{"compound": "WMo7N8", "space_group": "P-6m2", "method": "DFT (PBEsol)", "lattice constant a [Å]": 2.833, "lattice constant c [Å]": 22.64, "density [g/cm³]": 10.21, "mean distance to the nearest neighbour [Å]": 2.143, "shortest distance from Mo to its first shell of neighbours [Å]": 2.129, "longest distance from Mo to its first shell of neighbours [Å]": 2.226}
{"compound": "Cd3Sn2CuO6", "space_group": "P4mm, #99", "method": "rVV10", "formation energy [eV/atom]": -0.9}